DFT results

formula  space group  case  functional  result  measured
indium lead telluride (InPbTe)  R-3m, #166  at a pressure of 4.5 GPa  DFT-LDA  electronic DOS in a window of about ±0.2 eV centered on the Fermi energy 0.135 states/eV per atom  -
zirconium tantalum niobium nitride (ZrTaNb2N4)  P3m1, #156  +2.4% (0001) biaxial strain, out-of-plane dimension fixed  LAK  electronic DOS in a window of about ±0.2 eV centered on the Fermi energy 0.266 states/eV per atom  -
intermetallic RuNi2Cu2  C2/m, #12  (100)-plane biaxial strain: +1.5%  DFT (PBEsol)  electronic DOS in a window of about ±0.2 eV centered on the Fermi energy 1.142 states/eV per atom; electron spin polarization in an energy window around E_F -19.40 %; largest atomic spin magnetic moment 0.933 μ_B; energy relative to the unstrained structure 3.601 meV/atom; average in-plane stress (tensile positive) 3.330 GPa  -
NiSi2 (nickel disilicide)  Fm-3m, #225  at a pressure of 12 GPa  DFT-LDA  electronic DOS in a window of about ±0.2 eV centered on the Fermi energy 0.289 states/eV per atom; mean Fermi velocity ⟨v_F⟩ 6.509 10⁵ m/s  -
TiVZn6  P4/mmm  +1.5% uniaxial strain along [110]  r2SCAN meta-GGA  electronic DOS in a window of about ±0.2 eV centered on the Fermi energy 0.585 states/eV per atom; energy relative to the unstrained structure 1.327 meV/atom; uniaxial stress σ (positive in tension) 2.076 GPa  -
rock-salt LaSe  Fm-3m  -  DFT (PBE)  electronic DOS in a window of about ±0.2 eV centered on the Fermi energy 0.633 states/eV per atom; mean Fermi velocity ⟨v_F⟩ 6.512 10⁵ m/s  -
Mn6AgZnN2  P4/mmm  +3% uniaxial strain along [110], other dimensions held  DFT-LDA  electronic DOS in a window of about ±0.2 eV centered on the Fermi energy 0.988 states/eV per atom; electron spin polarization in an energy window around E_F -16.84 %; largest atomic spin magnetic moment 2.736 μ_B; energy relative to the unstrained structure 11.32 meV/atom; uniaxial stress σ (positive in tension) 11.22 GPa  -
titanium niobium nitride (TiNbN2)  C2/m, #12  +1.5% strain along the [010] axis, no transverse cell relaxation  AM05  electronic DOS in a window of about ±0.2 eV centered on the Fermi energy 0.405 states/eV per atom; energy relative to the unstrained structure 3.604 meV/atom; uniaxial stress σ (positive in tension) 7.632 GPa  -
ScCl  R-3m  on the lattice of YCl  r2SCAN+D3(BJ)  electronic DOS in a window of about ±0.2 eV centered on the Fermi energy 1.325 states/eV per atom; mean Fermi velocity ⟨v_F⟩ 1.349 10⁵ m/s  -
zirconium niobium silicide (ZrNbSi4)  Amm2, #38  keeping the TiNbSi4 lattice  BLYP  electronic DOS in a window of about ±0.2 eV centered on the Fermi energy 0.391 states/eV per atom  -
rock-salt GeC  Fm-3m  -  r2SCAN meta-GGA  electronic DOS in a window of about ±0.2 eV centered on the Fermi energy 0.393 states/eV per atom; mean Fermi velocity ⟨v_F⟩ 7.128 10⁵ m/s; relative total energy (P3m1 phase taken as zero) 938.4 meV/atom  -
intermetallic Lu6AuCd  Pm-3, #200  -  DFT (PBEsol)  electronic DOS in a window of about ±0.2 eV centered on the Fermi energy 1.290 states/eV per atom  -
FePtNi2  Pmm2  -1.5% biaxial strain in the (001) plane  DFT (PBE)  electronic DOS in a window of about ±0.2 eV centered on the Fermi energy 0.846 states/eV per atom; electron spin polarization in an energy window around E_F -57.18 %; largest atomic spin magnetic moment 3.037 μ_B; energy relative to the unstrained structure 5.065 meV/atom; average in-plane stress (tensile positive) -4.341 GPa  -
V3Te2Se  P-6m2, #187  -  r2SCAN meta-GGA  electronic DOS in a window of about ±0.2 eV centered on the Fermi energy 0.720 states/eV per atom; electron spin polarization in an energy window around E_F 47.11 %; largest atomic spin magnetic moment 2.497 μ_B  -
Ru4GeSi  P-6m2  -  r2SCAN meta-GGA  electronic DOS in a window of about ±0.2 eV centered on the Fermi energy 0.870 states/eV per atom; electron spin polarization in an energy window around E_F -48.40 %; largest atomic spin magnetic moment 1.141 μ_B  -
CoNi2Si6  I4/mmm  +2% uniaxial strain along [100]  DFT (PBEsol)  electronic DOS in a window of about ±0.2 eV centered on the Fermi energy 0.176 states/eV per atom  -
B2 HfOs  -  -  PW91  electronic DOS in a window of about ±0.2 eV centered on the Fermi energy 0.141 states/eV per atom  -
SnGe6C  P3m1  +3% uniaxial strain along [0001]  GFN1-xTB (tight binding)  electronic DOS in a window of about ±0.2 eV centered on the Fermi energy 0.157 states/eV per atom; energy relative to the unstrained structure 6.060 meV/atom; uniaxial stress σ (positive in tension) 3.044 GPa  -
intermetallic Ir2Pd3  Immm, #71  -  DFT (PBEsol)  electronic DOS in a window of about ±0.2 eV centered on the Fermi energy 1.337 states/eV per atom  -
intermetallic Al2Cu  P4/mmm, #123  -  LDA (VWN)  electronic DOS in a window of about ±0.2 eV centered on the Fermi energy 0.316 states/eV per atom  -
ordered W0.75Mo0.25N  Pmm2, #25  -  DFT (PBE)  electronic DOS in a window of about ±0.2 eV centered on the Fermi energy 0.517 states/eV per atom  -
intermetallic Ag3Al  Fm-3m, #225  -  r2SCAN meta-GGA  electronic DOS in a window of about ±0.2 eV centered on the Fermi energy 0.253 states/eV per atom; mean Fermi velocity ⟨v_F⟩ 14.04 10⁵ m/s; VRH shear modulus G 17.15 GPa; Young's modulus (Voigt–Reuss–Hill average) 48.90 GPa; elastic stiffness coefficient c11 110.3 GPa; elastic stiffness coefficient c12 109.0 GPa  -
rock salt tantalum(IV) carbide  Fm-3m, #225  -  TPSS  electronic DOS in a window of about ±0.2 eV centered on the Fermi energy 0.309 states/eV per atom; mean Fermi velocity ⟨v_F⟩ 9.714 10⁵ m/s  -
1T-platinum(IV) selenide  -  (0001)-plane biaxial strain: -1.5%  PBE+D3(BJ)  electronic DOS in a window of about ±0.2 eV centered on the Fermi energy 0.239 states/eV per atom; mean Fermi velocity ⟨v_F⟩ 4.565 10⁵ m/s; energy relative to the unstrained structure 5.439 meV/atom; average in-plane stress (tensile positive) -2.937 GPa  -
ordered Hf0.5Zr0.5N  P-6m2, #187  -  r2SCAN meta-GGA  electronic DOS in a window of about ±0.2 eV centered on the Fermi energy 0.260 states/eV per atom  -
La2NiSiS6  P4/mmm, #123  at a pressure of 5 GPa  DFT-LDA  electronic DOS in a window of about ±0.2 eV centered on the Fermi energy 0.346 states/eV per atom  -
GeS (germanium(II) sulfide)  P6_3/mmc, #194  -  rev-vdW-DF2  electronic DOS in a window of about ±0.2 eV centered on the Fermi energy 0.127 states/eV per atom; relative total energy (Pnma phase taken as zero) 134.8 meV/atom  -
In4N3As  Amm2, #38  (010)-plane biaxial strain: -2%  DFT (PBE)  electronic DOS in a window of about ±0.2 eV centered on the Fermi energy 0.123 states/eV per atom; energy relative to the unstrained structure 7.216 meV/atom; average in-plane stress (tensile positive) -2.943 GPa  -
intermetallic CoPd  Pm, #6  -  DFT (PBE)  electronic DOS in a window of about ±0.2 eV centered on the Fermi energy 1.007 states/eV per atom; electron spin polarization in an energy window around E_F -72.64 %; largest atomic spin magnetic moment 1.921 μ_B  CoPd (phase not stated): ordered moment = 2 μB (for Co, neutron diffraction)
hcp Rh  P63/mmc  at 1.5 GPa  r2SCAN meta-GGA  electronic DOS in a window of about ±0.2 eV centered on the Fermi energy 1.622 states/eV per atom; mean Fermi velocity ⟨v_F⟩ 3.920 10⁵ m/s  -
Ga4NP2As  Amm2  at 8 GPa  r2SCAN meta-GGA  electronic DOS in a window of about ±0.2 eV centered on the Fermi energy 0.062 states/eV per atom  -
intermetallic Cu4PdNiSn2  Pmm2, #25  (001)-plane biaxial strain: -1%  r2SCAN meta-GGA  electronic DOS in a window of about ±0.2 eV centered on the Fermi energy 0.367 states/eV per atom; energy relative to the unstrained structure 1.820 meV/atom; average in-plane stress (tensile positive) -2.041 GPa  -